First-principles data

CCSD(T)//ωB97X-D3(BJ) run on the gas-phase dissociation GeH2(CO) → GeH2 + CO (remark: not checked against measurements) finished: ΔE_diss(0 K) = 0.63 eV